compound  symmetry  case  method  remark  ΔBE(As 3d) vs. defect-free bulk [eV]
zinc-blende gallium arsenide  F-43m  point defect Zr(Ga), charge +1, atom: As with 4 Ga at 2.45 to 2.46 Å, 4.7 Å from the defect  HSE06 ΔSCF on r2SCAN geometries  such values missed their lab check; one k-point can split like atoms by about 0.3 eV  0.22